{"formula": "Pt4Bi7Sb", "sg": "No. 146", "xc": "SCAN", "remark": "doubtful: it includes the strain energy of another functional's geometry", "energy of mixing from PtBi2 and PtSb2 in the Pa-3 structure [meV/atom]": 5.201}